First-principles data

1. CdCuVO4 (space group Cm): DFT-r2SCAN (remark: without LO-TO splitting) highest zone-center phonon 766 cm-1
2. 2H-CuAlO2, (11-20) biaxial strain, ε = -2.4%: MACE-MPA-0+D3(BJ) (machine-learned potential) energy relative to the unstrained cell 17.81 meV/atom, mean in-plane stress, positive in tension -12.34 GPa
3. hexagonal ordered Mg0.5Zn0.5O (space group P-6m2, #187), 4.5 GPa: PET-OMat-S (machine-learned potential) mean lattice thermal conductivity at 300 K 29.72 W/(m K), lattice thermal conductivity across the c axis at 300 K 23.39 W/(m K), lattice thermal conductivity along the c axis at 300 K 42.37 W/(m K), mean lattice thermal conductivity at 300 K with a single isotope of each element 31.12 W/(m K)
4. cubic ordered Zn0.75Cd0.25Se (space group P-43m, #215): DFT-r2SCAN mean lattice thermal conductivity at 300 K 8.277 W/(m K), mean lattice thermal conductivity at 300 K with a single isotope of each element 8.522 W/(m K)
5. A15 V3Ir (space group Pm-3n), +3.6% biaxial strain in the (111) plane: DFT-PBEsol lowest optical phonon at the zone centre (negative if imaginary) 124.6 cm⁻¹
6. monoclinic Ti2MoGeSi5 (space group C2, #5): PBEsol+DMFT largest lasting moment of a d shell in the paramagnet 0.087 μB, largest instantaneous moment of a d shell 1.712 μB, mass enhancement of the quasiparticles 1.093
7. trigonal Te (space group P3121, #152), +1% strain along [0001], no Poisson relaxation: DFT-HSE06 theoretical smallest direct gap 0.999 eV [measured: unstrained Te (hexagonal, P3121): band gap = 0.33 eV]
8. rhombohedral BaZnO2 (space group R-3m, #166), 1 GPa: DFT-PBEsol change in volume -1.872 %
9. tetragonal ordered K0.5Rb0.5SrBi (space group P4mm, #99): DFT-HSE06 density 4.200 g/cm³, mean distance to the nearest neighbour 3.463 Å, mean distance from Rb to its nearest neighbour 3.661 Å, mean distance from K to its nearest neighbour 3.605 Å
10. orthorhombic ordered Ba0.25Sr0.75S (space group Cmmm, #65): r²SCAN0 theoretical band gap 4.25 eV
11. monoclinic TeSe2 (space group C2, #5), -3% strain along [010], no Poisson relaxation: TASK theoretical band gap 1.40 eV
12. NaInGeF6 (space group P312): DFT-r2SCAN density 3.548 g/cm³, mean distance to the nearest neighbour 1.968 Å, lattice constant a 5.594 Å, mean distance from the Ge site to its 6 nearest neighbours 1.809 Å